First-principles data

YPd2Si [Pnma] (r2SCAN structure, axes c < b < a) was studied in LAK, where its areal ballistic conductance for transport normal to the (111) plane equals 0.248 ×10¹⁵ S/m².

Within HSE06 hybrid DFT, LaAl2Ge2 [P-3m1, trigonal] (structure optimized with r2SCAN) is found to have an areal ballistic conductance for transport normal to the (0001) plane of 0.179 ×10¹⁵ S/m², an areal ballistic conductance for transport normal to the (10-10) plane of 0.489 ×10¹⁵ S/m², an areal ballistic conductance for transport normal to the (11-20) plane of 0.491 ×10¹⁵ S/m² and an areal ballistic conductance for transport normal to the (10-11) plane of 0.440 ×10¹⁵ S/m².

Within HSE06 hybrid DFT, ScPtGa [Pnma, orthorhombic] (r2SCAN-relaxed structure, b < a < c) is found to have an areal ballistic conductance for transport normal to the (111) plane of 0.561 ×10¹⁵ S/m².

GeNb3S6 [P63/mcm] (r2SCAN structure) was studied in r2SCAN + spin-orbit coupling, where its areal ballistic conductance for transport normal to the (0001) plane equals 0.0564 ×10¹⁵ S/m², its areal ballistic conductance for transport normal to the (10-10) plane equals 0.266 ×10¹⁵ S/m², its areal ballistic conductance for transport normal to the (11-20) plane equals 0.266 ×10¹⁵ S/m² and its areal ballistic conductance for transport normal to the (10-11) plane equals 0.250 ×10¹⁵ S/m².

Within HSE06 hybrid DFT, Heusler LuAu2In (structure optimized with r2SCAN) is found to have an areal ballistic conductance for transport normal to the (001) plane of 0.622 ×10¹⁵ S/m², an areal ballistic conductance for transport normal to the (110) plane of 0.629 ×10¹⁵ S/m² and an areal ballistic conductance for transport normal to the (111) plane of 0.670 ×10¹⁵ S/m².

YRh2Si2 [I4/mmm] (r2SCAN structure) was studied in HSE06 hybrid DFT, where its areal ballistic conductance for transport normal to the (001) plane equals 0.562 ×10¹⁵ S/m², its areal ballistic conductance for transport normal to the (100) plane equals 0.402 ×10¹⁵ S/m², its areal ballistic conductance for transport normal to the (110) plane equals 0.386 ×10¹⁵ S/m², its areal ballistic conductance for transport normal to the (101) plane equals 0.426 ×10¹⁵ S/m² and its areal ballistic conductance for transport normal to the (111) plane equals 0.410 ×10¹⁵ S/m².

ScRu3C [Pm-3m, cubic] was studied in DFT (PBEsol) (remark: not checked against measurements), where its areal ballistic conductance for transport normal to the (001) plane equals 0.657 ×10¹⁵ S/m², its areal ballistic conductance for transport normal to the (110) plane equals 0.594 ×10¹⁵ S/m², its areal ballistic conductance for transport normal to the (111) plane equals 0.604 ×10¹⁵ S/m² and its ⟨G/A⟩ in the ballistic limit, averaged over all plane normals equals 0.616 ×10¹⁵ S/m².

Zr2Al3 [Fdd2, orthorhombic] (r2SCAN-relaxed structure, c < a < b) was studied in r2SCAN meta-GGA, where its areal ballistic conductance for transport normal to the (111) plane equals 0.429 ×10¹⁵ S/m².

LaPtGa [Pnma, orthorhombic] (r2SCAN-relaxed structure, b < a < c) was studied in LAK, where its areal ballistic conductance for transport normal to the (001) plane equals 0.291 ×10¹⁵ S/m², its areal ballistic conductance for transport normal to the (100) plane equals 0.308 ×10¹⁵ S/m², its areal ballistic conductance for transport normal to the (010) plane equals 0.336 ×10¹⁵ S/m², its areal ballistic conductance for transport normal to the (110) plane equals 0.346 ×10¹⁵ S/m², its areal ballistic conductance for transport normal to the (101) plane equals 0.306 ×10¹⁵ S/m² and its areal ballistic conductance for transport normal to the (011) plane equals 0.333 ×10¹⁵ S/m².

Within r2SCAN meta-GGA, bcc Li (remark: not checked against measurements) is found to have an areal ballistic conductance for transport normal to the (001) plane of 0.775 ×10¹⁵ S/m², an areal ballistic conductance for transport normal to the (110) plane of 0.769 ×10¹⁵ S/m², an areal ballistic conductance for transport normal to the (111) plane of 0.793 ×10¹⁵ S/m² and a ⟨G/A⟩ in the ballistic limit, averaged over all plane normals of 0.776 ×10¹⁵ S/m².

Within DFT (PBEsol), PbTaSe2 [P-6m2, hexagonal] (structure optimized with r2SCAN) (remark: the lattice has imaginary phonons at 295 K in one or more functionals) is found to have an areal ballistic conductance for transport normal to the (0001) plane of 0.160 ×10¹⁵ S/m², an areal ballistic conductance for transport normal to the (10-10) plane of 0.448 ×10¹⁵ S/m², an areal ballistic conductance for transport normal to the (11-20) plane of 0.431 ×10¹⁵ S/m² and an areal ballistic conductance for transport normal to the (10-11) plane of 0.444 ×10¹⁵ S/m².

LaRhIn2 [Cmcm, orthorhombic] (geometry optimized at the r²SCAN level, axis convention a < c < b) was studied in r2SCAN meta-GGA, where its areal ballistic conductance for transport normal to the (111) plane equals 0.369 ×10¹⁵ S/m².

Within r2SCAN + spin-orbit coupling, TaRh2 [Pnma, orthorhombic] (r2SCAN-relaxed structure, b < a < c) is found to have an areal ballistic conductance for transport normal to the (111) plane of 0.281 ×10¹⁵ S/m².

SrAg2Ge2 [I4/mmm, tetragonal] (structure optimized with r2SCAN) was studied in r2SCAN meta-GGA, where its areal ballistic conductance for transport normal to the (001) plane equals 0.550 ×10¹⁵ S/m², its areal ballistic conductance for transport normal to the (100) plane equals 0.425 ×10¹⁵ S/m², its areal ballistic conductance for transport normal to the (110) plane equals 0.430 ×10¹⁵ S/m², its areal ballistic conductance for transport normal to the (101) plane equals 0.448 ×10¹⁵ S/m² and its areal ballistic conductance for transport normal to the (111) plane equals 0.437 ×10¹⁵ S/m².

Lu6Ni2Sn [Immm, orthorhombic] (r2SCAN-optimized geometry with lattice parameters a < b < c) was studied in HSE06 hybrid DFT, where its areal ballistic conductance for transport normal to the (001) plane equals 0.104 ×10¹⁵ S/m², its areal ballistic conductance for transport normal to the (100) plane equals 0.142 ×10¹⁵ S/m², its areal ballistic conductance for transport normal to the (010) plane equals 0.108 ×10¹⁵ S/m², its areal ballistic conductance for transport normal to the (110) plane equals 0.128 ×10¹⁵ S/m², its areal ballistic conductance for transport normal to the (101) plane equals 0.129 ×10¹⁵ S/m² and its areal ballistic conductance for transport normal to the (011) plane equals 0.108 ×10¹⁵ S/m².

Within DFT (PBEsol), Hf3Cu4Ge2 [P-62m] (r2SCAN structure) is found to have an areal ballistic conductance for transport normal to the (0001) plane of 0.226 ×10¹⁵ S/m², an areal ballistic conductance for transport normal to the (10-10) plane of 0.252 ×10¹⁵ S/m², an areal ballistic conductance for transport normal to the (11-20) plane of 0.247 ×10¹⁵ S/m² and an areal ballistic conductance for transport normal to the (10-11) plane of 0.254 ×10¹⁵ S/m².

Within DFT (PBEsol), MoRhP [Pnma, orthorhombic] (r2SCAN-relaxed structure, b < a < c) is found to have an areal ballistic conductance for transport normal to the (111) plane of 0.329 ×10¹⁵ S/m².

Within r2SCAN meta-GGA, MoGe2 [Pnma] (r2SCAN structure, axes b < a < c) is found to have an areal ballistic conductance for transport normal to the (001) plane of 0.0736 ×10¹⁵ S/m², an areal ballistic conductance for transport normal to the (100) plane of 0.0711 ×10¹⁵ S/m², an areal ballistic conductance for transport normal to the (010) plane of 0.0796 ×10¹⁵ S/m², an areal ballistic conductance for transport normal to the (110) plane of 0.0790 ×10¹⁵ S/m², an areal ballistic conductance for transport normal to the (101) plane of 0.0749 ×10¹⁵ S/m² and an areal ballistic conductance for transport normal to the (011) plane of 0.0807 ×10¹⁵ S/m².

Within r2SCAN + spin-orbit coupling, LaPd3S4 [Pm-3n, cubic] (structure optimized with r2SCAN) is found to have an areal ballistic conductance for transport normal to the (001) plane of 0.221 ×10¹⁵ S/m², an areal ballistic conductance for transport normal to the (110) plane of 0.248 ×10¹⁵ S/m² and an areal ballistic conductance for transport normal to the (111) plane of 0.262 ×10¹⁵ S/m².

CaAg2 [Imma, orthorhombic] (r2SCAN-optimized geometry with lattice parameters a < b < c) was studied in HSE06 hybrid DFT, where its areal ballistic conductance for transport normal to the (001) plane equals 0.489 ×10¹⁵ S/m², its areal ballistic conductance for transport normal to the (100) plane equals 0.568 ×10¹⁵ S/m², its areal ballistic conductance for transport normal to the (010) plane equals 0.434 ×10¹⁵ S/m², its areal ballistic conductance for transport normal to the (110) plane equals 0.561 ×10¹⁵ S/m², its areal ballistic conductance for transport normal to the (101) plane equals 0.560 ×10¹⁵ S/m² and its areal ballistic conductance for transport normal to the (011) plane equals 0.457 ×10¹⁵ S/m².

TlSr2CaCu2O7 [P4/mmm, tetragonal] (structure optimized with r2SCAN) was studied in r2SCAN + spin-orbit coupling, where its areal ballistic conductance for transport normal to the (001) plane equals 0.0341 ×10¹⁵ S/m², its areal ballistic conductance for transport normal to the (100) plane equals 0.246 ×10¹⁵ S/m², its areal ballistic conductance for transport normal to the (110) plane equals 0.239 ×10¹⁵ S/m², its areal ballistic conductance for transport normal to the (101) plane equals 0.237 ×10¹⁵ S/m² and its areal ballistic conductance for transport normal to the (111) plane equals 0.234 ×10¹⁵ S/m².

Within r2SCAN + spin-orbit coupling, tetragonal BaNi2P4 (structure optimized with r2SCAN) is found to have an areal ballistic conductance for transport normal to the (001) plane of 0.353 ×10¹⁵ S/m², an areal ballistic conductance for transport normal to the (100) plane of 0.369 ×10¹⁵ S/m², an areal ballistic conductance for transport normal to the (110) plane of 0.408 ×10¹⁵ S/m², an areal ballistic conductance for transport normal to the (101) plane of 0.386 ×10¹⁵ S/m² and an areal ballistic conductance for transport normal to the (111) plane of 0.404 ×10¹⁵ S/m².

Ni3Sn [Pmmn] (with the a axis shorter than b) was studied in HSE06 hybrid DFT (remark: not checked against measurements; this method has a lower state, which isn't used), where its areal ballistic conductance for transport normal to the (001) plane equals 0.780 ×10¹⁵ S/m², its areal ballistic conductance for transport normal to the (100) plane equals 0.785 ×10¹⁵ S/m², its areal ballistic conductance for transport normal to the (010) plane equals 0.685 ×10¹⁵ S/m², its areal ballistic conductance for transport normal to the (110) plane equals 0.772 ×10¹⁵ S/m², its areal ballistic conductance for transport normal to the (101) plane equals 0.829 ×10¹⁵ S/m² and its areal ballistic conductance for transport normal to the (011) plane equals 0.715 ×10¹⁵ S/m².

Y2CoGa8 [P4/mmm, tetragonal] (structure optimized with r2SCAN) was studied in HSE06 hybrid DFT, where its areal ballistic conductance for transport normal to the (001) plane equals 0.331 ×10¹⁵ S/m², its areal ballistic conductance for transport normal to the (100) plane equals 0.587 ×10¹⁵ S/m², its areal ballistic conductance for transport normal to the (110) plane equals 0.614 ×10¹⁵ S/m², its areal ballistic conductance for transport normal to the (101) plane equals 0.567 ×10¹⁵ S/m² and its areal ballistic conductance for transport normal to the (111) plane equals 0.598 ×10¹⁵ S/m².